Computed values

Task: estimate the DFT-PBEsol result for NbWC [P4/nmm] (remark: without LO-TO splitting).
Answer: top optical phonon 712 cm-1